formula & symmetry & functional & result \\
\hline
BaInGaTe4 & P4/nbm & r²SCAN+rVV10 & magnetic moment 0.0 μB per atom \\
BiCdO2Cl & R-3m & r²SCAN+rVV10 & density 6.48 g/cm³; cohesive energy 3.42 eV/atom \\